Formula  Space group  Functional  Colour CIELAB (L*)  Colour CIELAB (a*)  Colour CIELAB (b*)  Colour CIELAB (C*)
tetragonal lanthanum dicarbide  -  r²SCAN  82  3  69  69
Y$_5$SiS$_4$  #87  r²SCAN  55  -7  -3  8
UNiC2  P4/nmm  r²SCAN  76  4  2  4
Al$_4$Pd$_3$Ir  #123  r²SCAN  73  8  18  20
Ru$_6$Mo$_2$B  #225  r²SCAN  86  2  2  3
NbSc$_{12}$C$_7$  #148  r²SCAN  70  -2  9  9
SnIrMg$_2$  #194  r²SCAN  75  1  8  8
TaAl28  I-43m  r²SCAN  95  0.00  0.00  0.00